| Crystal | Symmetry | Functional | Remark | Transverse elastic wave velocity in the polycrystal [km/s] | Elastic Debye temperature θD [K] |
|---|---|---|---|---|---|
| monoclinic ordered ZrSi₁.₂₅Ge₀.₇₅ | Cm, monoclinic | SevenNet-l3i5 (machine-learned potential) | - | 3.239 | 413.8 |
| monoclinic BaCaMn₄Bi₄ | Pm, monoclinic | SevenNet-l3i5 (machine-learned potential) | not the ground state; doubtful: it relaxed to a cell whose proportions differ from the given one's by over 8% | 1.220 | 134.7 |
| rhombohedral Ru₃IrS₈ | R-3, rhombohedral | MACE-MPA-0 (machine-learned potential) | - | 4.424 | 589.5 |
| monoclinic Si₃Ge₂C₃ | C2, monoclinic | PBEsol | - | 5.316 | 739.0 |
| tetragonal Ni₅PdFe₂ | I4/mmm, tetragonal | EAM (force field) | - | 2.604 | 382.3 |
| monoclinic MnPd₄Pt | C2/m, monoclinic | PET-OMat-S (machine-learned potential) | not the ground state | 2.035 | 273.9 |
| MgCdZn4O6 | Cmmm | MACE-MPA-0 (machine-learned potential) | - | 3.076 | 465.0 |
| monoclinic CdGa₂SnO₆ | C2/c, monoclinic | PBEsol | - | 2.517 | 352.2 |
| orthorhombic Mn₅FeC₂ | Pmn2₁, orthorhombic | MACE-MPA-0 (machine-learned potential) | - | 3.702 | 588.7 |
| rhombohedral HfZr₇V₆Fe₆W₄ | R3m, rhombohedral | MACE-MPA-0 (machine-learned potential) | - | 2.351 | 310.0 |
| triclinic ordered Cs₀.₇₅Rb₀.₂₅Se₃ | P1, triclinic | PET-OMat-S (machine-learned potential) | - | 0.924 | 91.47 |
| cubic MnCr₃Pt₁₂ | Im-3m, cubic | LDA | - | 2.455 | 338.9 |
| monoclinic La₂PtSi | P2₁/m, monoclinic | r2SCAN | - | 1.672 | 188.8 |
| Hf2TiWNi2Si6 | Cm | PET-OMat-S (machine-learned potential) | - | 2.912 | 392.2 |
| CrGeO4 | I41md | r2SCAN | - | 4.992 | 785.0 |
| monoclinic Sn₄SeSTe₂ | Pm, monoclinic | PET-MAD-S 1.6 (machine-learned potential) | - | 1.440 | 152.7 |
| monoclinic NiPtLi₁₂ | P2/m, monoclinic | PET-OMat-S (machine-learned potential) | - | 1.645 | 219.8 |
| Na2Li4W3O12 | P-1 | PBEsol | - | 1.570 | 213.0 |
| triclinic La₄Te₂SeS₅ | P1, triclinic | PET-OMAD-S (machine-learned potential) | - | 1.782 | 202.4 |
| triclinic LaSeO₃F | P-1, triclinic | PBEsol | - | 1.873 | 233.9 |
| LaCr2P2 | I4/mmm | PBEsol | - | 2.753 | 362.1 |
| monoclinic Pb₆STe₂Se₃ | C2/m, monoclinic | MACE-MPA-0 (machine-learned potential) | - | 1.663 | 174.8 |
| orthorhombic CrPd₅Ru₃ | Imm2, orthorhombic | MACE-MPA-0 (machine-learned potential) | - | 2.686 | 366.2 |
| monoclinic Hf₄Zn₂In₅ | P2/m, monoclinic | HSE06 | - | 2.433 | 293.2 |